[GGA-PBEsol] individual molybdenum adatom on a two-monolayer pseudomorphic palladium film on Ru(0001) (remark: the same calculation in r2SCAN+rVV10 missed its lab check on metal adatoms; functionals disagree on its spin; the added element's arrangement is assumed): energy of adsorption from the free atom (negative for stable adsorption) = -4.028 eV
[RPBE] lone Zn adatom on a coherently strained 2 ML Zn overlayer on Cu(111) (remark: the same calculation in r2SCAN+rVV10 missed its lab check on metal adatoms; the added element's arrangement is assumed): energy of adsorption from the free atom (negative for stable adsorption) = -0.047 eV